First-principles data

Compound	Space group	System	Functional	Remark	Result
amorphous phase of In-Ga-Zn-O with 5:1:6 cation stoichiometry	-	Zn atom (bonded to 5 O; 3.85 Å from the defect) at interstitial H (charge -1; as a hydroxyl; nearest metals Zn at 2.6 Å, In at 2.7 Å, Ga at 2.8 Å, In at 2.9 Å and In at 2.9 Å)	r2SCAN meta-GGA	not checked against measurements; a learned potential made the glass; it may ionize in a larger cell; metals trap two of the electrons, and in HSE06 such forms are almost never as stable as charge +1; without the cell's charged background, about 0.2 eV higher per unit of positive charge; with the core hole its sign may differ	initial-state Zn 1s binding-energy shift (relative to its element's mean in the defect-free film) -0.34 eV; initial-state Zn 1s binding-energy shift (relative to the same atom without the defect) -0.13 eV
sapphire (aluminum oxide)	-	pair made of Hf substituting for Al and C substituting for Al, charge +2, atom: C with 3 O at 1.30 Å, part of the defect	r2SCAN ΔSCF	such values missed their lab check	initial-state part of the C 1s shift (relative to C on Al's site at charge +1) 0.26 eV
excess oxygen atom in a-Ti47N33O20	-	mean across supercells, quantum tunneling not included	r2SCAN + harmonic transition-state theory	not checked against measurements; the glass itself settled at a site, which makes this unsure; a cell of the glass isn't fully settled; the settled glass's own saddles weren't calculated, which makes the barrier unsure; a most stable site has a host atom moved to another place, and a lower one may have been missed; one hop may have a higher saddle; an unconverged hop may be higher; mostly host atoms move at a saddle, so the prefactor is poor; exchange with the host's own atoms wasn't searched, and may be easier; for H in metallic glasses such barriers are mostly above the measured ones; a learned potential made the glass; may be off by several orders of magnitude	log10 of the diffusivity in m²/s (25 °C) -53.4; log10 of the diffusivity in m²/s (100 °C) -44.0; log10 of the diffusivity in m²/s (400 °C) -27.3
third transition state in the aqueous cleavage of the Si-O bond of Si(NH2)(OH)2-OSiH3 (a cluster model of silicon oxynitride) by two HF	-	3 further explicit waters, etchant at 1 mol/L, its parts already together, associative path; at this point: 3 H transfers	B3LYP-D4/C-PCM	-	Si-O distance (bond to the leaving group) 1.831 Å; magnitude of the imaginary frequency 478 cm-1
2H-molybdenum diselenide	-	Rh substituting for Mo	G₀W₀@r2SCAN + r2SCAN+rVV10 relaxation energies	less sure for a partly filled d or f shell; not converged with the cell's size; not checked against measurements	transition level above valence band (+1/0) 0.43 eV; transition level above valence band (0/-1) 0.99 eV
SiH2CH3 adsorbed on Si-terminated PtSi(011) (axes b < a < c) precovered with 17.7 Pt per nm²	-	1.58 nm² cell	rev-vdW-DF2	this method missed its lab check on clean surfaces; an adsorbed state may be short-lived	formation energy (against CH4(g), SiH4(g) and H2(g)) -0.91 eV; change in adsorption energy from the clean surface (positive if weaker) -0.13 eV
CH3 adsorbed on Si-terminated CoSi2(111) precovered with 5.4 CH3 per nm²	-	1.12 nm² cell	rev-vdW-DF2	this method missed its lab check on clean surfaces; the surface itself rearranges; the layer rearranges into a lower form than its reference	adsorption energy (negative if bound) -2.65 eV; change in adsorption energy from the clean surface (positive if weaker) -0.30 eV
silicon	P63/mmc, no. 194	hexagonal-diamond structure, in tension along [10-10], other stresses relaxed	RPBE	-	true tensile stress (at 1% tensile strain) 1.62 GPa; true tensile stress (at 2.5% tensile strain) 3.97 GPa; true tensile stress (at 5% tensile strain) 7.67 GPa; true tensile stress (at 7.5% tensile strain) 11.0 GPa; true tensile stress (at 10% tensile strain) 13.7 GPa; true tensile stress (at 12.5% tensile strain) 15.9 GPa